ωB97M-V/SMD//B3LYP-D4 run on Si-O bond-breaking step in wet etching of low-k SiCOH (modeled by the Si(CH3)(OH)2-OSi(OH)3 cluster) by aqueous OH⁻, 3 further explicit waters, etchant at 1 mol/L, associative path (remark: this method missed its lab check) finished: reactant-complex free energy at 25 °C, referenced to the free reactants = -21.0 kJ mol⁻¹, Gibbs energy of activation for TS1 measured from the separated reactants (Si-O formation and H transfer, 25 °C) = 37.9 kJ mol⁻¹, Gibbs free energy change for forming the intermediate adduct from the separated reactants at 25 °C = 17.8 kJ mol⁻¹, ΔG_TS2 relative to the free reactants (Si-O breaking, T = 25 °C) = 32.6 kJ mol⁻¹, Gibbs free energy change from the separated reactants to the product complex at 25 °C = -8.3 kJ mol⁻¹